| Crystal | Case | Method | Remark | Result |
|---|---|---|---|---|
| 2×1-reconstructed Si(001), otherwise H-terminated | reaction SiH2CH3* + H* → SiH2* + CH4(g) (elimination from an adsorbed fragment; the group's CH3 leaves with the other site's H) at the two atoms of one dimer (Ge-SiH2CH3 and Ge-H), 2.36 nm² surface cell | transition-state theory on rev-vdW-DF2//r2SCAN+rVV10 | not checked against measurements | log10 of the rate constant of crossing the barrier in s⁻¹ (400 °C) -4.5; log10 of the rate constant of crossing the barrier in s⁻¹ (600 °C) -0.5; log10 of the rate constant of crossing the barrier in s⁻¹ (800 °C) 2.0; log10 of the rate constant of crossing the barrier in s⁻¹ (1000 °C) 3.7 |
| H-passivated Si(100)-(2×1), each dimer atom bonded to one H | reaction Si-H* + InMe3 → Si-InMe2* + CH4 (ligand exchange on a hydrogen-ended surface), 1.18 nm² surface cell | transition-state theory on HSE06-D3(BJ)//r2SCAN+rVV10 | not checked against measurements | log10 of the rate constant of crossing the barrier in s⁻¹ (from the adsorbed state, 300 °C) 3.0; log10 of the rate constant of crossing the barrier in s⁻¹ (from the adsorbed state, 400 °C) 4.4 |
| amorphous SiO2 with 4.1 OH per nm² | etch step (*O)SiF3 + HF(g) + NH3(g) → *OH + NH3(g) + SiF4(g) (HF breaking the last Si-O back bond, with NH3 as the proton's relay; once the site has reacted with 2 HF), at a site where one Si atom starts bonded to F at 1.56, F at 1.57, F at 1.57, O at 1.60 Å, 1.45 nm² cell | transition-state theory on r2SCAN+rVV10 | this method missed its lab check on barriers; one patch of a glass that a learned potential made; one site of one small amorphous model; the products lie above the transition state; the surface is metastable, as it has a lower form | log10 of the rate constant of crossing the barrier in s⁻¹ (from an intermediate, 25 °C) 4.8; log10 of the rate constant of crossing the barrier in s⁻¹ (from an intermediate, 250 °C) 8.6; log10 of the rate constant of crossing the barrier in s⁻¹ (from an intermediate, 600 °C) 10.6 |